orthorhombic silicon(II) sulfide (space group Cmc2₁, No. 36) was studied in HSE06+D3, where its theoretical smallest direct gap equals 0.947 eV.